Calculated properties

HSE06 on r2SCAN+rVV10 geometries run on freestanding (100)-oriented cubic Fm-3m HfO₂ thin film with a thickness of 4 cation layers, bare (remark: not checked against measurements; the film left that phase as it relaxed, and what it became depends on the search) finished: surface excess energy per unit area relative to the parent crystal, averaged over both sides = 0.992 J/m², relative energy ΔE referenced to monoclinic P21/c bulk = 630.3 meV per cation, abs. face-to-face vacuum-level offset = 0.00 eV
PBEsol on r2SCAN+rVV10 geometries run on freestanding (001)-oriented monoclinic ZrO₂ (P21/c) thin film with a thickness of 4 cation layers, in-plane lattice relaxed, with areas as cut, bare (remark: not checked against measurements; the film left that phase as it relaxed, and what it became depends on the search) finished: surface excess energy per unit area relative to the parent crystal, averaged over both sides = 0.949 J/m², relative energy ΔE referenced to monoclinic P21/c bulk = 397.5 meV per cation, abs. face-to-face vacuum-level offset = 0.00 eV
PBEsol on r2SCAN+rVV10 geometries run on a free-standing (111) film of 5 cation layers cut from polar orthorhombic (Pca21) Hf0.5Zr0.5O2, polar axis c, Hf and Zr in alternate planes, with 1 × (O²⁻ added on the positive face and O²⁻ taken off on the negative face) per 45 Å² cell (remark: not checked against measurements; includes the effect of the field from its faces' net charge; it may have no barrier to the lower form; only metastable) finished: surface excess energy per unit area relative to the parent crystal, averaged over both sides = 1.556 J/m², relative energy ΔE referenced to monoclinic P21/c bulk = 496.0 meV per cation, reaction energy per pair of charges placed on the surfaces, relative to the clean slab (negative if favourable) = 1.165 eV